Simulation summary

At the r²SCAN+U level, rhombohedral MoV3O6 (R3, #146) shows an elastic constant C15 of 5.4 GPa. According to r2SCAN meta-GGA, orthorhombic AlGaMg (Pnma, #62) has an elastic constant C44 of 17.6 GPa, an elastic constant C55 of 33.7 GPa and an elastic constant C66 of 24.7 GPa. According to r2SCAN meta-GGA, orthorhombic RuTiO4 (Cmmm, #65) has an elastic constant C44 of 126 GPa, an elastic constant C55 of 105 GPa and an elastic constant C66 of 41.7 GPa. According to r2SCAN meta-GGA, orthorhombic PtRhCa (Imma, #74) has an elastic constant C44 of 86.7 GPa, an elastic constant C55 of 85.4 GPa and an elastic constant C66 of 54.4 GPa.